DFT results

[hybrid DFT (HSE06)] IGZO (R3m, rhombohedral), point defect Cr_Zn (remark: less sure for a partly filled d or f shell; a charge may not be stable; the host's gap may be too narrow; this method missed its lab check): (+2/+3) level relative to the valence band maximum = 0.28 eV, (+2/+3) level's depth below the conduction band minimum = 2.76 eV